Computed values

Task: estimate the SCAN result for calcite-type VBO₃ (+1% equibiaxial strain in (0001), other strain components zero).
Answer: largest spin moment on one atom 1.906 μB

Task: estimate the DFT (LDA) result for monoclinic Mo₂CoNiSi₈ (space group P2/m, #10) (under 4 GPa).
Answer: density of states within about 0.4 eV of the Fermi level 0.334 states/eV per atom

Task: estimate the DFT-PBEsol result for rhombohedral In₂CTe (space group R3m, #160) (+1.5% equibiaxial strain in (0001), other strain components zero).
Answer: mean distance to the nearest neighbour 2.376 Å, shortest distance from In to its first shell of neighbours 2.178 Å and longest distance from In to its first shell of neighbours 2.337 Å

Task: estimate the DFT-PBEsol result for monoclinic LiNbO₃ (space group C2/m, #12) (-0.8% strain applied along the [010] axis).
Answer: longest distance from Li to its first shell of neighbours 2.084 Å and mean transverse strain 0.101 %